We ran SevenNet-l3i5 (machine-learned potential) on the neutral point defect V<sub>Zr</sub> (next to 2 C and 1 O) in Zr<sub>4</sub>CO (Pnc2) (pure-element reservoirs, 24-atom supercell) and found that its energy of formation is 2.25 eV. When the neutral point defect H<sub>i</sub> in PbSnS<sub>2</sub> (P3m1) (pure-element reservoirs, 36-atom supercell) is calculated with rVV10, the energy of formation is 1.06 eV. We ran LDA on a neutral Sb vacancy (site 2 of 2) in In7PAs4Sb2 (P1) (28-atom cell, from the pure elements) (remark: doubtful: it includes the strain energy of another functional's geometry) and found that its energy of formation is 2.55 eV. We ran SCAN+rVV10 on the neutral point defect Ta<sub>Mo</sub> (site 2 of 2) in Ta<sub>2</sub>Mo<sub>2</sub>S<sub>7</sub>Te (P3m1) (pure-element reservoirs, 36-atom supercell) (remark: doubtful: it includes the strain energy of another functional's geometry) and found that its energy of formation is -0.65 eV. We ran r²SCAN+SOC on the neutral point defect Ca<sub>Sr</sub> in SrCaZn<sub>2</sub>As<sub>3</sub> (P-1) (pure-element reservoirs, 28-atom supercell) (remark: doubtful: it includes the strain energy of another functional's geometry) and found that its energy of formation is 0.21 eV. When the neutral point defect V<sub>Si</sub> (site 4 of 4) in Ge<sub>3</sub>Si<sub>4</sub> (R-3m) (supercell of 42 atoms, under silicon-rich conditions) is calculated with r2SCAN (remark: doubtful), the energy of formation is 3.16 eV. When a neutral Te vacancy in HfZrCTe (P63mc) (32-atom cell, from the pure elements) is calculated with PBEsol, the energy of formation is 2.92 eV. When the neutral point defect V<sub>H</sub> (site 1 of 2) in Li<sub>3</sub>H<sub>3</sub>N<sub>2</sub> (Pm) (pure-element reservoirs, 32-atom supercell) is calculated with PBEsol, the energy of formation is 2.45 eV.